crystal; space group; functional; V/N [Å³ per atom]
Ca2Be(SO4)F4; Amm2; r2SCAN+rVV10; 12.1